SrCu3O4 (P4/mmm, no. 123), neutral vacant oxygen site, 32 atoms/cell by DFT-r2SCAN -> density of states within about 0.4 eV of the Fermi energy 0.229 states/eV per atom, spin polarization around the Fermi energy 8.07 %, total spin moment m_s of the cell 4.071 Bohr magnetons, largest local magnetic moment (spin contribution) 0.654 Bohr magnetons
Sc2ZrN3 (P-3m1, no. 164) by DFT-r2SCAN -> formation energy per atom -2.15 eV/atom
ordered MgSe0.25Te0.75 (R3m, no. 160) by DFT-HSE06 -> mean atomic volume 31.7 Å³ per atom
La6AlSb2 (P-62m, no. 189) by PET-OMAD-S (machine-learned potential) -> lowest Γ-point phonon frequency excluding acoustic modes (imaginary reported as negative) -72.68 cm-1